V3Mo2Ge3 (P63/mcm) by DFT (PBEsol) => formation energy -0.17 eV per atom
tetragonal CoTaO4 (P-42_1m, No. 113) by DFT (r2SCAN) => density 8.25 g/cm³, energy above competing phases 48 meV/atom, cohesive energy 6.31 eV/atom